We ran HSE06 on LaYP2O8 (I-4m2) (remark: doubtful: it includes the strain energy of another functional's geometry) and found that its mixing energy relative to YPO4 and LaPO4 in the I41/amd structure is 23.30 meV per atom.